With transition-state theory on r²SCAN+rVV10, we obtain for the reaction H2S → SH* + H* (dissociative adsorption) on bare TiN(100) (1.16 nm² cell) (remark: this method missed its lab check on barriers; its electronic state is in doubt) a log10 of the rate constant in s⁻¹ from the adsorbed state at 100 °C of 10.9, a log10 of the rate constant in s⁻¹ from the adsorbed state at 200 °C of 11.0, a log10 of the rate constant in s⁻¹ from the adsorbed state at 300 °C of 11.2 and a log10 of the rate constant in s⁻¹ from the adsorbed state at 400 °C of 11.3.

Calculations on the reaction N-H* + AlCl3 → N-AlCl2* + HCl (first ligand exchange) on NH<sub>2</sub>/H-terminated Si(100)-(2×1) (one of each per dimer, all NH<sub>2</sub> on the same side of the dimer row) (1.18 nm² cell) with transition-state theory on RPBE//r²SCAN+rVV10 (remark: r2SCAN+rVV10 missed its lab check on barriers; the saddle may be that of another motion; this method's largest rise lies between other states) yield a log10 of the rate constant (s⁻¹) for reaction from the adsorbed state at 100 °C of 2.7, a log10 of the rate constant (s⁻¹) for reaction from the adsorbed state at 200 °C of 5.0, a log10 of the rate constant (s⁻¹) for reaction from the adsorbed state at 300 °C of 6.6 and a log10 of the rate constant (s⁻¹) for reaction from the adsorbed state at 400 °C of 7.6.

Calculations on the reaction O-SiHMe2* + NH3 → O-SiMe2(NH2)* + H2 (co-reactant's ligand exchange; following O-H* + SiH2Me2 → O-SiHMe2* + H2; the grafted Si is bonded to one O of the surface) on low-cristobalite SiO<sub>2</sub>(101) carrying 4.9 single (Q³) SiOH groups per 100 Å² (1.63 nm² cell) with transition-state theory on HSE06-D3(BJ)//r²SCAN+rVV10 (remark: r2SCAN+rVV10 missed its lab check on barriers) yield a log10 of the rate constant (s⁻¹) for reaction from the adsorbed state at 300 °C of -1.3 and a log10 of the rate constant (s⁻¹) for reaction from the adsorbed state at 400 °C of 0.5.

With transition-state theory on RPBE//r²SCAN+rVV10, we obtain for the etch step *RuO + *O → RuO2(g) (the Ru is an adatom, and takes O from the terrace) on Ru(10-10) with a terrace O coverage of 9.8 nm⁻² (0.92 nm² cell) (remark: not checked against measurements; another form of the site takes a further ligand with no barrier; its electronic state is in doubt; r2SCAN+rVV10's magnetism here may be an artefact; the products lie above the transition state) a decimal logarithm of the rate constant for surmounting the barrier (s⁻¹) at T = 25 °C of 9.3, a decimal logarithm of the rate constant for surmounting the barrier (s⁻¹) at T = 250 °C of 10.9 and a decimal logarithm of the rate constant for surmounting the barrier (s⁻¹) at T = 600 °C of 11.7.

Calculations on the reaction O-H* + O-AlMe2* → (O)2AlMe* + CH4 (later ligand exchange; following O-H* + AlMe3 → O-AlMe2* + CH4; the grafted Al is bonded to one O and one OH of the surface) on amorphous Ta2O5 with 4.7 OH per nm² (1.27 nm² cell) with transition-state theory on r²SCAN+rVV10 (remark: this method missed its lab check on barriers; one patch of a glass that a learned potential made) yield a decadic logarithm of the kinetic constant for passing over the barrier, k in s⁻¹, at 100 °C of 0.4, a decadic logarithm of the kinetic constant for passing over the barrier, k in s⁻¹, at 200 °C of 2.9, a decadic logarithm of the kinetic constant for passing over the barrier, k in s⁻¹, at 300 °C of 4.5 and a decadic logarithm of the kinetic constant for passing over the barrier, k in s⁻¹, at 400 °C of 5.7.

With transition-state theory on r²SCAN+rVV10, we obtain for the etch step *NiCl + *Cl → NiCl2(g) (the Ni is an adatom, and takes Cl from the terrace) on Ni(111) with a terrace Cl coverage of 1.2 nm⁻² (0.83 nm² cell) (remark: not checked against measurements; a higher saddle may lie on the way; the products lie above the transition state) a decimal logarithm of the rate constant for surmounting the barrier (s⁻¹) at T = 25 °C of 9.8, a decimal logarithm of the rate constant for surmounting the barrier (s⁻¹) at T = 250 °C of 11.1 and a decimal logarithm of the rate constant for surmounting the barrier (s⁻¹) at T = 600 °C of 11.8.

With transition-state theory on r²SCAN+rVV10, we obtain for the reaction Cl* + H* → HCl(g) (recombinative desorption) at the two atoms of one dimer (Ge-Cl and Ge-H) on otherwise clean Si(001)-2×1, with its top three layers of Ge (2.36 nm² cell) (remark: this method missed its lab check on barriers; the products lie above the transition state) a decadic logarithm of the kinetic constant for passing over the barrier, k in s⁻¹, at 400 °C of 1.3, a decadic logarithm of the kinetic constant for passing over the barrier, k in s⁻¹, at 600 °C of 4.0, a decadic logarithm of the kinetic constant for passing over the barrier, k in s⁻¹, at 800 °C of 5.7 and a decadic logarithm of the kinetic constant for passing over the barrier, k in s⁻¹, at 1000 °C of 6.9.

With transition-state theory on RPBE//r²SCAN+rVV10, we obtain for the reaction CH3* → CH2* + H* (decomposition of an adsorbed fragment; the group's H moves to a surface Ge atom that is three or more bonds from its site) at the two atoms of one dimer (Ge-CH3 and Ge-H) on otherwise clean Ge(001)-2×1 (2.56 nm² cell) (remark: r2SCAN+rVV10 missed its lab check on barriers; a lower path may exist; may be too high, as neighbouring dimers tilt alike at a saddle) a decadic logarithm of the kinetic constant for passing over the barrier, k in s⁻¹, at 300 °C of -11.1, a decadic logarithm of the kinetic constant for passing over the barrier, k in s⁻¹, at 400 °C of -7.5 and a decadic logarithm of the kinetic constant for passing over the barrier, k in s⁻¹, at 500 °C of -4.8.